Computed values

At the r2SCAN level, C15 Hf2 Nb16 (P1) (two dopants in close proximity) shows a shortest distance between the two Hf atoms of 3.133 Å.
According to r2SCAN, Ge3 Hf1 N3 Sc8 (Cm) (dopants on mutually distant sites) has a shortest distance between the two Hf atoms of 5.457 Å.